DFT results

VLuNO (P4/mmm), neutral lutetium vacancy, calculated in a cell of 32 atoms by MS-PBEl -> total magnetic moment per cell 3 μB, largest atomic spin magnetic moment 2.459 μB
AuPd₅Sr₈ (I4̄), silver incorporated on the palladium sublattice (site 1 of 2), dopant: Ag, 5% by vdW-DF-cx -> electronic density of states near the Fermi level (within about 0.4 eV) 0.451 states/eV per atom
CaGa4 (I4/mmm), (100) surface, 6.5 Å film by DFT (r2SCAN) -> γ_surf 0.8 J m-2
MoFe₂ (P6₃/mmc), (101̄0) face, film thickness 4.0 Å by PBEsol+SOC -> γ_surf 3.3 J m-2
Nb5S2 (P-1), neutral S vacancy, 28-atom cell by AM05 -> electronic density of states near the Fermi level (within about 0.4 eV) 0.745 states/eV per atom
Al₂AgAu₂Sr (P3̄m1) by DFT (r2SCAN) -> heat of formation -0.6 eV atom⁻¹
Y₂SrTe₄ (P2/m) by hybrid DFT (HSE06) -> computed largest energy gap near the Fermi level 1.409 eV, computed highest occupied to lowest unoccupied eigenvalue gap 1.409 eV
Pt2Ag3 (R-3m), (10-11) surface, 7.2 Å film by MS-PBEl -> electronic density of states near the Fermi level (within about 0.2 eV) 0.518 states/eV per atom
BiCu, indium incorporated on the bismuth sublattice (11-fold site) in a sheet, 1 in every 16 substituted by DFT (r2SCAN) -> substitution energy E_sub 0.0 eV
BiIn2SbTe6 (Cm) by rVV10 -> computed highest occupied to lowest unoccupied eigenvalue gap 0.000 eV
CdNa₂Br₄ (Cmmm), lead incorporated on the sodium sublattice, 1 in every 8 substituted by DFT-PBEsol -> substitution energy E_sub 3.3 eV
ZrFe₂O₅ (Cmcm), neutral oxygen interstitial, calculated in a cell of 48 atoms by WC -> computed largest energy gap near the Fermi level 0.492 eV, computed highest occupied to lowest unoccupied eigenvalue gap 0.492 eV
MgZnAgF5 (Cmc21) by N12-SX (remark: doubtful: it includes the strain energy of another functional's geometry) -> Mg₂AgF₅–Zn₂AgF₅ mixing energy (Cmcm endmembers as reference) -0.774 meV/atom
CuLaCaTe₃ (P2₁/m), (010) face, film thickness 8.6 Å by r2SCAN+rVV10 -> ionization potential 4.7 eV
PdNiSn4 (P4/mmm), (101) surface, 3.7 Å film by HISS (remark: doubtful) -> electronic density of states near the Fermi level (within about 0.2 eV) 0.497 states/eV per atom
tetragonal FeSi₂, (101) face, film thickness 4.8 Å by hybrid DFT (HSE06) -> computed E_gap 0.0 eV [lab value: bulk FeSi2 (β, orthorhombic, Cmce): band gap = 0.87 eV (298 K, direct)]